Computed values

Task: estimate the LDA result for the (11-20) surface of GaAlSb2 [R3m] (4.3 Å film).
Answer: surface formation energy 0.58 J/m²

Task: estimate the PBEsol result for PtPdGeSi(1 0 0) [Pmn2_1] (3.6 Å film).
Answer: surface formation energy 1.22 J/m²

Q: What does PBE give for ordered Cd0.5Hg0.5S0.5Te0.5(11-20) [P3m1] (4.5 Å film)?
A: The surface formation energy is 0.07 J/m².

Q: What does PBE give for BaSrCuO2Br(11-20) [R3m] (8.2 Å film)?
A: The surface formation energy is 0.50 J/m².

Q: What does PBE give for a (0 1 0) slab of cadmium mercury zinc telluride (CdHgZnTe3) [Imm2] (9.2 Å film)?
A: The surface formation energy is 0.17 J/m².

Task: estimate the r²SCAN result for the (001) surface of SrAg2Hg [Cmcm] (7.5 Å film) (remark: doubtful: it includes the strain energy of another functional's geometry).
Answer: surface formation energy 0.75 J/m²

Task: estimate the PET-OMat-S (machine-learned potential) result for the (11-20) surface of ZrMoN2 [P-6m2] (4.4 Å film).
Answer: surface formation energy 1.81 J/m²

Q: What does optB88-vdW give for SnSi2CGe2(1 0 0) [Imm2] (5.4 Å film) (remark: doubtful: it includes the strain energy of another functional's geometry)?
A: The surface formation energy is 0.77 J/m².

Q: What does SevenNet-0+D3(BJ) (machine-learned potential) give for hexagonal Gd2O3(0001) [P-3m1] (17.5 Å film)?
A: The surface formation energy is 1.14 J/m².

Q: What does PBE give for ω-Zr(0001) (14.7 Å film)?
A: The surface formation energy is 2.01 J/m².
In the lab, Zr (α (hcp), P63/mmc) shows a mean surface energy of 1.9 J/m².

Q: What does MACE-MPA-0+D3(BJ) (machine-learned potential) give for a (0 1 0) slab of lithium gallium aluminum oxide (Li3Ga2AlO6) [C2/m] (8.6 Å film)?
A: The surface formation energy is 1.98 J/m².

Q: What does PBEsol give for α-As2Te3(1 0 0) [C2/m] (20.9 Å film) (remark: doubtful: it includes the strain energy of another functional's geometry)?
A: The surface formation energy is 0.12 J/m².

Q: What does LDA give for ordered CdSe0.5Te0.5(11-20) [P3m1] (8.8 Å film)?
A: The surface formation energy is 0.32 J/m².

Q: What does LDA give for a (0 1 0) slab of sodium lithium carbide (Na5LiC6) [Imm2] (12.1 Å film) (remark: doubtful: it includes the strain energy of another functional's geometry)?
A: The surface formation energy is 0.46 J/m².

Task: estimate the PBEsol result for the (100) surface of In2O3 [C2/m] (5.8 Å film).
Answer: surface formation energy 0.84 J/m²

Task: estimate the PET-OMAD-S (machine-learned potential) result for cubic Mg2Sn(1 1 0) (7.1 Å film).
Answer: surface formation energy 0.67 J/m²